Simulation summary

compound, case, functional, remark, result
gaseous Co(NMe2), name: (dimethylamido)cobalt, binary-encounter-Bethe (BEB) theory on Hartree-Fock orbitals with an ωB97M-V threshold, not checked against measurements; its ionization threshold is unsure; a ground state's spin is unsure; spin-contaminated, ⟨σ_ion v⟩ for Maxwellian electrons at kT_e = 2 eV 7.4e-16 m³/s; ⟨σ_ion v⟩ for Maxwellian electrons at kT_e = 3 eV 4e-15 m³/s; ⟨σ_ion v⟩ for Maxwellian electrons at kT_e = 5 eV 2e-14 m³/s
gaseous Y(SH)3, name: tris(sulfanyl)yttrium, binary-encounter-Bethe (BEB) theory on G0W0 levels//ωB97X-D3(BJ), not checked against measurements, ⟨σ_ion v⟩ for Maxwellian electrons at kT_e = 2 eV 8.2e-16 m³/s; ⟨σ_ion v⟩ for Maxwellian electrons at kT_e = 3 eV 6.1e-15 m³/s; ⟨σ_ion v⟩ for Maxwellian electrons at kT_e = 5 eV 3.5e-14 m³/s; ⟨σ_ion v⟩ for Maxwellian electrons at kT_e = 10 eV 1.5e-13 m³/s
gaseous GaCpMe, name: (cyclopentadienyl)(methyl)gallium, binary-encounter-Bethe (BEB) theory on G0W0 levels//ωB97X-D3(BJ), not checked against measurements, ⟨σ_ion v⟩ for Maxwellian electrons at kT_e = 2 eV 1.2e-15 m³/s; ⟨σ_ion v⟩ for Maxwellian electrons at kT_e = 3 eV 6.7e-15 m³/s; ⟨σ_ion v⟩ for Maxwellian electrons at kT_e = 5 eV 3.4e-14 m³/s; ⟨σ_ion v⟩ for Maxwellian electrons at kT_e = 10 eV 1.5e-13 m³/s
gaseous HfMeCl, name: chloro(methyl)hafnium, binary-encounter-Bethe (BEB) theory on G0W0 levels//ωB97X-D3(BJ), not checked against measurements, ⟨σ_ion v⟩ for Maxwellian electrons at kT_e = 2 eV 1.3e-15 m³/s; ⟨σ_ion v⟩ for Maxwellian electrons at kT_e = 3 eV 6.5e-15 m³/s; ⟨σ_ion v⟩ for Maxwellian electrons at kT_e = 5 eV 2.9e-14 m³/s; ⟨σ_ion v⟩ for Maxwellian electrons at kT_e = 10 eV 1.2e-13 m³/s
gaseous Ir(C5Me5)(CO), name: carbonyl(pentamethylcyclopentadienyl)iridium, binary-encounter-Bethe (BEB) theory on G0W0 levels//ωB97X-D3(BJ), not checked against measurements; a ground state's spin is unsure, ⟨σ_ion v⟩ for Maxwellian electrons at kT_e = 2 eV 2.4e-15 m³/s; ⟨σ_ion v⟩ for Maxwellian electrons at kT_e = 3 eV 1.3e-14 m³/s; ⟨σ_ion v⟩ for Maxwellian electrons at kT_e = 5 eV 6.4e-14 m³/s; ⟨σ_ion v⟩ for Maxwellian electrons at kT_e = 10 eV 2.9e-13 m³/s
gaseous MoOClBr, name: bromochlorooxomolybdenum, binary-encounter-Bethe (BEB) theory on G0W0 levels//ωB97X-D3(BJ), not checked against measurements, ⟨σ_ion v⟩ for Maxwellian electrons at kT_e = 2 eV 3.3e-16 m³/s; ⟨σ_ion v⟩ for Maxwellian electrons at kT_e = 3 eV 2.9e-15 m³/s; ⟨σ_ion v⟩ for Maxwellian electrons at kT_e = 5 eV 2e-14 m³/s; ⟨σ_ion v⟩ for Maxwellian electrons at kT_e = 10 eV 1e-13 m³/s
gaseous IrCp(C2Me2)(CO), name: (2-butyne)(carbonyl)(cyclopentadienyl)iridium, binary-encounter-Bethe (BEB) theory on G0W0 levels//ωB97X-D3(BJ), not checked against measurements, ⟨σ_ion v⟩ for Maxwellian electrons at kT_e = 2 eV 2e-15 m³/s; ⟨σ_ion v⟩ for Maxwellian electrons at kT_e = 3 eV 1.1e-14 m³/s; ⟨σ_ion v⟩ for Maxwellian electrons at kT_e = 5 eV 5.8e-14 m³/s; ⟨σ_ion v⟩ for Maxwellian electrons at kT_e = 10 eV 2.6e-13 m³/s
gaseous InMe3(CO), name: carbonyltrimethylindium, binary-encounter-Bethe (BEB) theory on G0W0 levels//ωB97X-D3(BJ), not checked against measurements, ⟨σ_ion v⟩ for Maxwellian electrons at kT_e = 2 eV 5.4e-16 m³/s; ⟨σ_ion v⟩ for Maxwellian electrons at kT_e = 3 eV 3.9e-15 m³/s; ⟨σ_ion v⟩ for Maxwellian electrons at kT_e = 5 eV 2.4e-14 m³/s; ⟨σ_ion v⟩ for Maxwellian electrons at kT_e = 10 eV 1.2e-13 m³/s
gaseous Sb(NMe2)2, name: bis(dimethylamido)antimony, binary-encounter-Bethe (BEB) theory on G0W0 levels//ωB97X-D3(BJ), not checked against measurements, ⟨σ_ion v⟩ for Maxwellian electrons at kT_e = 2 eV 1.6e-15 m³/s; ⟨σ_ion v⟩ for Maxwellian electrons at kT_e = 3 eV 8.3e-15 m³/s; ⟨σ_ion v⟩ for Maxwellian electrons at kT_e = 5 eV 4.1e-14 m³/s; ⟨σ_ion v⟩ for Maxwellian electrons at kT_e = 10 eV 1.8e-13 m³/s
gaseous GeH3Cl, name: chlorogermane, binary-encounter-Bethe (BEB) theory on G0W0 levels//ωB97X-D3(BJ), not checked against measurements, ⟨σ_ion v⟩ for Maxwellian electrons at kT_e = 2 eV 1.5e-16 m³/s; ⟨σ_ion v⟩ for Maxwellian electrons at kT_e = 3 eV 1.5e-15 m³/s; ⟨σ_ion v⟩ for Maxwellian electrons at kT_e = 5 eV 1.1e-14 m³/s; ⟨σ_ion v⟩ for Maxwellian electrons at kT_e = 10 eV 6e-14 m³/s
gaseous La(OH)(OEt)2, name: diethoxo(hydroxo)lanthanum, binary-encounter-Bethe (BEB) theory on G0W0 levels//ωB97X-D3(BJ), not checked against measurements, ⟨σ_ion v⟩ for Maxwellian electrons at kT_e = 2 eV 7.1e-16 m³/s; ⟨σ_ion v⟩ for Maxwellian electrons at kT_e = 3 eV 5.4e-15 m³/s; ⟨σ_ion v⟩ for Maxwellian electrons at kT_e = 5 eV 3.3e-14 m³/s; ⟨σ_ion v⟩ for Maxwellian electrons at kT_e = 10 eV 1.7e-13 m³/s
gaseous Zr(OMe)4(OMe2), name: (dimethyl ether)tetramethoxozirconium, binary-encounter-Bethe (BEB) theory on G0W0 levels//ωB97X-D3(BJ), not checked against measurements, ⟨σ_ion v⟩ for Maxwellian electrons at kT_e = 2 eV 7.8e-16 m³/s; ⟨σ_ion v⟩ for Maxwellian electrons at kT_e = 3 eV 6.3e-15 m³/s; ⟨σ_ion v⟩ for Maxwellian electrons at kT_e = 5 eV 4.1e-14 m³/s; ⟨σ_ion v⟩ for Maxwellian electrons at kT_e = 10 eV 2.2e-13 m³/s
gaseous InCl2(hfac), name: dichloro(hexafluoroacetylacetonato)indium, binary-encounter-Bethe (BEB) theory on G0W0 levels//ωB97X-D3(BJ), not checked against measurements, ⟨σ_ion v⟩ for Maxwellian electrons at kT_e = 2 eV 2.7e-16 m³/s; ⟨σ_ion v⟩ for Maxwellian electrons at kT_e = 3 eV 2.8e-15 m³/s; ⟨σ_ion v⟩ for Maxwellian electrons at kT_e = 5 eV 2.3e-14 m³/s; ⟨σ_ion v⟩ for Maxwellian electrons at kT_e = 10 eV 1.4e-13 m³/s
gaseous RuEt(CO)2, name: dicarbonyl(ethyl)ruthenium, binary-encounter-Bethe (BEB) theory on G0W0 levels//ωB97X-D3(BJ), not checked against measurements, ⟨σ_ion v⟩ for Maxwellian electrons at kT_e = 2 eV 8.1e-16 m³/s; ⟨σ_ion v⟩ for Maxwellian electrons at kT_e = 3 eV 5.2e-15 m³/s; ⟨σ_ion v⟩ for Maxwellian electrons at kT_e = 5 eV 2.9e-14 m³/s; ⟨σ_ion v⟩ for Maxwellian electrons at kT_e = 10 eV 1.3e-13 m³/s
gaseous BCl(NMe2)2, name: chlorobis(dimethylamino)borane, binary-encounter-Bethe (BEB) theory on G0W0 levels//ωB97X-D3(BJ), not checked against measurements, ⟨σ_ion v⟩ for Maxwellian electrons at kT_e = 2 eV 5.9e-16 m³/s; ⟨σ_ion v⟩ for Maxwellian electrons at kT_e = 3 eV 4.5e-15 m³/s; ⟨σ_ion v⟩ for Maxwellian electrons at kT_e = 5 eV 2.9e-14 m³/s; ⟨σ_ion v⟩ for Maxwellian electrons at kT_e = 10 eV 1.5e-13 m³/s
gaseous Si(iBu)Cl2, name: dichloro(isobutyl)silicon, binary-encounter-Bethe (BEB) theory on G0W0 levels//ωB97X-D3(BJ), not checked against measurements, ⟨σ_ion v⟩ for Maxwellian electrons at kT_e = 2 eV 4.8e-16 m³/s; ⟨σ_ion v⟩ for Maxwellian electrons at kT_e = 3 eV 4.1e-15 m³/s; ⟨σ_ion v⟩ for Maxwellian electrons at kT_e = 5 eV 2.8e-14 m³/s; ⟨σ_ion v⟩ for Maxwellian electrons at kT_e = 10 eV 1.5e-13 m³/s
gaseous SiHF2, name: difluorosilyl radical, binary-encounter-Bethe (BEB) theory on G0W0 levels//ωB97X-D3(BJ), not checked against measurements, ⟨σ_ion v⟩ for Maxwellian electrons at kT_e = 2 eV 7.9e-17 m³/s; ⟨σ_ion v⟩ for Maxwellian electrons at kT_e = 3 eV 6.6e-16 m³/s; ⟨σ_ion v⟩ for Maxwellian electrons at kT_e = 5 eV 4.8e-15 m³/s; ⟨σ_ion v⟩ for Maxwellian electrons at kT_e = 10 eV 2.9e-14 m³/s
gaseous WH2F4, name: tetrafluorodihydridotungsten, binary-encounter-Bethe (BEB) theory on G0W0 levels//ωB97X-D3(BJ), not checked against measurements, ⟨σ_ion v⟩ for Maxwellian electrons at kT_e = 2 eV 4.4e-17 m³/s; ⟨σ_ion v⟩ for Maxwellian electrons at kT_e = 3 eV 6.2e-16 m³/s; ⟨σ_ion v⟩ for Maxwellian electrons at kT_e = 5 eV 6.2e-15 m³/s; ⟨σ_ion v⟩ for Maxwellian electrons at kT_e = 10 eV 4.5e-14 m³/s
gaseous PtBr2, name: platinum dibromide, binary-encounter-Bethe (BEB) theory on G0W0 levels//ωB97X-D3(BJ), not checked against measurements, ⟨σ_ion v⟩ for Maxwellian electrons at kT_e = 2 eV 4.6e-16 m³/s; ⟨σ_ion v⟩ for Maxwellian electrons at kT_e = 3 eV 3.8e-15 m³/s; ⟨σ_ion v⟩ for Maxwellian electrons at kT_e = 5 eV 2.4e-14 m³/s; ⟨σ_ion v⟩ for Maxwellian electrons at kT_e = 10 eV 1.2e-13 m³/s
gaseous SnCl3(NEtMe), name: trichloro(ethylmethylamido)tin, binary-encounter-Bethe (BEB) theory on G0W0 levels//ωB97X-D3(BJ), not checked against measurements, ⟨σ_ion v⟩ for Maxwellian electrons at kT_e = 2 eV 4.7e-16 m³/s; ⟨σ_ion v⟩ for Maxwellian electrons at kT_e = 3 eV 4.3e-15 m³/s; ⟨σ_ion v⟩ for Maxwellian electrons at kT_e = 5 eV 3.1e-14 m³/s; ⟨σ_ion v⟩ for Maxwellian electrons at kT_e = 10 eV 1.7e-13 m³/s
gaseous SeH(NEt2), name: (diethylamido)hydridoselenium, binary-encounter-Bethe (BEB) theory on G0W0 levels//ωB97X-D3(BJ), not checked against measurements, ⟨σ_ion v⟩ for Maxwellian electrons at kT_e = 2 eV 6.7e-16 m³/s; ⟨σ_ion v⟩ for Maxwellian electrons at kT_e = 3 eV 4.8e-15 m³/s; ⟨σ_ion v⟩ for Maxwellian electrons at kT_e = 5 eV 2.9e-14 m³/s; ⟨σ_ion v⟩ for Maxwellian electrons at kT_e = 10 eV 1.4e-13 m³/s
gaseous IrHF, name: fluorohydridoiridium, binary-encounter-Bethe (BEB) theory on Hartree-Fock orbitals with an ωB97M-V threshold, not checked against measurements; a ground state's spin is unsure, ⟨σ_ion v⟩ for Maxwellian electrons at kT_e = 2 eV 1.8e-16 m³/s; ⟨σ_ion v⟩ for Maxwellian electrons at kT_e = 3 eV 1.5e-15 m³/s; ⟨σ_ion v⟩ for Maxwellian electrons at kT_e = 5 eV 9.7e-15 m³/s
gaseous SiF2(SMe), name: difluoro(methanethiolato)silicon, binary-encounter-Bethe (BEB) theory on G0W0 levels//ωB97X-D3(BJ), not checked against measurements, ⟨σ_ion v⟩ for Maxwellian electrons at kT_e = 2 eV 2.9e-16 m³/s; ⟨σ_ion v⟩ for Maxwellian electrons at kT_e = 3 eV 2.2e-15 m³/s; ⟨σ_ion v⟩ for Maxwellian electrons at kT_e = 5 eV 1.4e-14 m³/s; ⟨σ_ion v⟩ for Maxwellian electrons at kT_e = 10 eV 7.5e-14 m³/s
gaseous SnCl3(NH2), name: amidotrichlorotin, binary-encounter-Bethe (BEB) theory on G0W0 levels//ωB97X-D3(BJ), not checked against measurements, ⟨σ_ion v⟩ for Maxwellian electrons at kT_e = 2 eV 2.6e-16 m³/s; ⟨σ_ion v⟩ for Maxwellian electrons at kT_e = 3 eV 2.7e-15 m³/s; ⟨σ_ion v⟩ for Maxwellian electrons at kT_e = 5 eV 2e-14 m³/s; ⟨σ_ion v⟩ for Maxwellian electrons at kT_e = 10 eV 1.1e-13 m³/s